When LuSi2NbO8 (I-4m2, #119) is calculated with PET-OMAD-S (machine-learned potential), the bulk modulus is 209 GPa. When CsInTe2 (I-4m2, #119) is calculated with SG4, the bulk modulus is 22 GPa. We ran r²SCAN on Mg2Si2AsP3 (C2, #5) and found that its bulk modulus is 76 GPa. We ran PET-MAD-S 1.6 (machine-learned potential) on LaScPt2 (Amm2, #38) and found that its bulk modulus is 96 GPa. We ran GGA-PBEsol on PtAsTe (Pmn21) and found that its bulk modulus is 118 GPa. We ran SevenNet-l3i5 (machine-learned potential) on ZnLaPt2Al2 (P-3m1, #164) and found that its bulk modulus is 106 GPa. When InAl2GaAs2Sb2 (Pm) is calculated with PET-OMAD-S (machine-learned potential), the bulk modulus is 54 GPa. When TiPdCoGa (F-43m, #216) is calculated with HSE (remark: doubtful: the cell is unstable against strain in DFT), the bulk modulus is 163 GPa.